First-principles data

We ran HISS on the (100) surface of Na2MgSnSe4 (I-4) (17.2 Å film) and found that its calculated minimum direct band gap is 2.838 eV. When Zr2In (C2/m) is calculated with MACE-MPA-0 (machine-learned potential), the compression modulus is 96 GPa. We ran r²SCAN on FeCoPt2 (Cmmm) and found that its lattice parameter a is 5.423 Å, its b is 7.440 Å and its c lattice constant is 2.709 Å. When a free-standing 2D crystal of Ge4SSe2Te (Pm) (2-layer slab) is calculated with r2SCAN+rVV10, the mean NN distance is 2.521 Å, the height difference Δz between the highest and lowest atoms is 8.355 Å and the average interlayer spacing is 5.559 Å.